First-principles data

- Cs2PaF7(001) surface in C2/c, 7.0 Å thick: PBEsol conduction band minimum below the vacuum level 3.21 eV
- Ti3AuC in Cmcm, neutral V(Au) defect, pure-element reservoirs, 30-atom supercell: SOGGA11 (remark: doubtful: it includes the strain energy of another functional's geometry) ΔEf 2.25 eV